{"compound": "orthorhombic In3AlAs2P2", "space_group": "No. 42", "method": "DFT (r2SCAN)", "enthalpy of formation [eV atom⁻¹]": -0.45}
{"compound": "trigonal Cu2HfP2", "space_group": "No. 164", "system": "pressurized to 4 GPa", "method": "PET-MAD-S 1.6 (machine-learned potential)", "remark": "without LO-TO splitting", "highest optical phonon frequency at Γ [cm-1]": 381}
{"compound": "orthorhombic MgZn2SeTe2", "space_group": "No. 44", "system": "shear strain of +2.25% between the [100] and [010] directions", "method": "DFT (PBEsol)", "low-frequency dielectric constant": 10.0}
{"compound": "rhombohedral CuGeAsTe", "space_group": "No. 160", "method": "v2-sregTM", "near-Fermi-level density of states (DOS, window half-width ≈ 0.2 eV) [states/eV per atom]": 0.283, "mean magnitude of the group velocity on the Fermi surface [10⁵ m/s]": 4.338}
{"compound": "Sr2CaInC", "space_group": "P4/mmm", "method": "HSE12s", "elastic constant C33 [GPa]": 75.62, "elastic constant C44 [GPa]": 12.54, "isotropic Poisson ratio (VRH)": 0.302, "polycrystalline longitudinal sound velocity [km s⁻¹]": 3.804, "S-wave velocity of the polycrystalline material [km s⁻¹]": 2.025, "Debye temperature (elastic) [K]": 214.6}
{"compound": "orthorhombic Ta2MnVPt4", "space_group": "No. 65", "method": "PBEsol+DMFT", "largest paramagnetic-state d-shell local moment at long times [Bohr magnetons]": 2.982, "max. d-shell μ_inst [Bohr magnetons]": 3.278}
{"compound": "monoclinic Au2P2SeS3", "space_group": "No. 8", "method": "r2SCAN+D3(BJ)", "mean nearest-neighbor distance dNN(S) [Å]": 2.113, "mean nearest-neighbor distance dNN(Se) [Å]": 2.159}
{"compound": "tetragonal HfZr4TiN6", "space_group": "No. 99", "method": "DFT (PBEsol)", "remark": "without LO-TO splitting", "highest optical phonon frequency at Γ [cm-1]": 627}
{"compound": "tetragonal ZnGa2SiAs4", "space_group": "No. 121", "method": "DFT (r2SCAN)", "frequency of the lowest Γ-point optical mode (negative values denote imaginary frequencies) [cm-1]": 82.00}
{"compound": "orthorhombic Ga3NAs2", "space_group": "No. 44", "method": "DFT (PBEsol)", "near-Fermi-level density of states (DOS, window half-width ≈ 0.2 eV) [states/eV per atom]": 0.038}
{"compound": "IrRhZnSi", "space_group": "F-43m", "method": "DFT (PBEsol)", "Debye temperature (elastic) [K]": 312.6}
{"compound": "monoclinic In4NP2As", "space_group": "No. 8", "method": "GFN1-xTB (tight binding)", "B0 [GPa]": 62}